Relaxed structures from a DFT study of the reaction N-Zr(NMe2)3* + N2H4 → N-Zr(NMe2)2(NHNH2)* + HNMe2 (co-reactant's ligand exchange; following N-H* + Zr(NMe2)4 → N-Zr(NMe2)3* + HNMe2; the grafted Zr is bonded to one NH and one NH2 of the surface) on β-Si3N4(0001) with 6.0 NH2 and 6.0 NH per nm²

They can include metastable forms, forms that only their symmetry keeps from distorting, and reference structures, such as a clean host or a free molecule. Many lattices were held, and may come from another functional. Learned potentials proposed many of the starting structures, and made any amorphous part.

A slab (4 C, 59 H, 73 N, 45 Si and 1 Zr atoms), relaxed in r2SCAN+rVV10 with the first 60 atoms held:
182
Lattice="13.1581 0 0 -6.5791 11.3953 0 0 0 27.5" pbc="T T F"
H 10.907 0.976 6
H 6.859 1.361 6
H 1.971 1.461 6
H 4.328 4.775 6
H 0.28 5.159 6
H 8.55 5.26 6
H -2.251 8.573 6
H 6.859 8.958 6
H 1.971 9.058 6
H 4.546 1.866 6.36
H -0.657 2.727 6.36
H 9.268 3.005 6.359
H -2.033 5.664 6.36
H 5.922 6.525 6.36
H 2.69 6.803 6.359
H 4.546 9.463 6.36
H -0.657 10.323 6.36
H -3.89 10.602 6.359
N 8.772 0 7.197
Si 10.487 0.212 7.197
Si 7.731 1.378 7.197
Si 1.52 2.207 7.197
N -0.203 2.392 7.197
N 4.609 2.426 7.197
N 8.752 2.779 7.197
N 2.193 3.798 7.197
Si 3.908 4.011 7.197
Si 1.152 5.177 7.197
Si 8.099 6.006 7.197
N -1.97 6.225 7.197
N 6.376 6.19 7.197
N 2.173 6.577 7.197
N -4.386 7.597 7.197
Si -2.672 7.809 7.197
Si 7.731 8.975 7.197
Si 1.52 9.804 7.197
N -0.203 9.989 7.197
N 4.609 10.023 7.197
N -4.406 10.375 7.197
N 4.386 0 8.649
N 10.985 1.02 8.649
N 1.97 1.372 8.649
N 6.782 1.406 8.649
Si 5.059 1.591 8.649
Si -1.152 2.42 8.649
Si 9.251 3.586 8.649
N -2.193 3.798 8.649
N 4.406 4.818 8.649
N 0.203 5.205 8.649
N 8.549 5.171 8.649
Si -1.52 5.39 8.649
Si 5.427 6.218 8.649
Si 2.672 7.384 8.649
N 4.386 7.597 8.649
N -2.173 8.617 8.649
N 1.97 8.969 8.649
N 6.782 9.003 8.649
Si 5.059 9.188 8.649
Si -1.152 10.017 8.649
Si -3.908 11.183 8.649
Si 10.491 0.196 10.098
Si 7.74 1.389 10.099
Si 1.507 2.211 10.097
N -0.217 2.389 10.087
N 4.617 2.412 10.099
N 8.756 2.794 10.093
N 2.195 3.799 10.139
Si 3.915 4 10.105
Si 1.16 5.192 10.102
Si 8.084 6.009 10.101
N -1.96 6.214 10.094
N 6.358 6.189 10.095
N 2.184 6.59 10.095
N -4.387 7.599 10.129
Si -2.665 7.798 10.103
Si 7.737 8.989 10.104
Si 1.506 9.802 10.103
N -0.219 9.987 10.095
N 4.618 10.008 10.095
N -4.4 10.393 10.099
N 2.192 11.393 10.127
N 10.985 1.002 11.548
Si -1.179 2.411 11.534
N 0.22 5.212 11.549
N 1.96 1.383 11.554
N 6.798 1.41 11.553
Si 5.077 1.579 11.555
Si 9.245 3.611 11.551
N -2.196 3.805 11.636
N 4.408 4.801 11.561
N 8.53 5.182 11.556
Si -1.497 5.391 11.557
Si 5.417 6.208 11.559
Si 2.665 7.397 11.561
N 4.385 7.596 11.65
N -2.173 8.603 11.557
N 1.953 8.972 11.557
N 6.798 9.022 11.56
Si 5.077 9.183 11.558
Si -1.162 10.002 11.557
Si -3.912 11.199 11.563
N -2.192 11.391 11.65
N -0.179 2.419 12.907
N 4.563 2.448 12.932
N 8.759 2.727 12.929
N 6.428 6.234 12.936
N -2.005 6.26 12.936
N 2.16 6.526 12.941
N -0.154 10.015 12.937
N 4.571 10.05 12.939
Si 10.487 0.227 13.018
Si 7.743 1.357 13.003
Si 1.506 2.222 12.99
Si 3.916 4.028 13.032
Si 1.116 5.174 13.041
Si 8.124 6.02 13.019
Si -2.675 7.828 13.025
Si 7.724 8.975 13.028
Si 1.54 9.8 13.023
N -4.422 10.355 12.958
N 2.202 3.797 13.221
N -4.382 7.612 13.183
N 2.201 11.388 13.176
H 9.521 2.674 13.608
H -0.524 3.101 13.586
H -2.373 5.63 13.648
H 2.895 6.496 13.649
H 6.094 6.926 13.609
H 4.15 9.419 13.623
H -0.516 10.658 13.64
H 4.429 1.855 13.746
H -3.687 10.331 13.665
N 10.894 1.131 14.426
N 6.755 1.339 14.43
N 4.381 4.9 14.437
N 8.684 5.182 14.423
N -2.234 8.727 14.438
N 6.721 8.891 14.432
N 2.098 8.974 14.433
H 8.385 4.223 14.542
N 0.242 4.975 14.476
H 5.349 5.187 14.497
H 11.837 1.429 14.633
N 1.739 1.564 14.587
H 6.237 2.197 14.57
H 1.783 8.026 14.593
H -1.243 8.874 14.587
H 6.046 9.629 14.578
H -0.423 5.702 14.714
H 1.215 0.71 14.755
H 2.702 1.422 14.931
H 10.404 0.85 15.264
H 7.288 1.113 15.262
H 4.049 4.48 15.306
H 8.606 5.705 15.286
H -2.672 8.378 15.282
H 7.204 8.651 15.288
H 2.077 9.518 15.285
Zr 1.278 3.704 15.877
H 4.977 2.22 16.111
H -1.861 4.153 16.123
N 4.023 1.874 16.187
N 3.138 2.907 16.635
H 10.682 2.597 16.679
N -0.372 2.807 16.751
H 4.049 1.108 16.859
C -1.703 3.361 16.862
H 0.621 7.081 16.97
N 1.75 5.292 17.147
H 3.088 6.929 17.092
H 12.284 0.807 17.246
H -0.338 5.61 17.202
H 3.842 5.351 17.335
H 0.82 1.265 17.53
H 3.495 3.332 17.489
C 0.6 6.101 17.485
C -0.212 1.629 17.576
C 2.957 5.945 17.579
H -1.896 3.775 17.867
H -0.446 1.829 18.635
H 0.543 6.303 18.569
H 2.959 6.125 18.669
